L10 CrPt in P4/mmm by r2SCAN, for the best-conducting or the mean polarisation (remark: above a zero of ε1 at 0.68 eV that is too damped to count) => first plasmon energy E_p (best-conducting or mean polarisation) 11.41 eV
LaMnPN in P4/nmm by r2SCAN => largest atom-resolved magnetic moment 3.57 μB, magnetization 0.06 T, absolute value of the spin polarization at E_F 16 %, ferromagnetic stabilization energy relative to the lowest competing magnetic order -251 meV per magnetic atom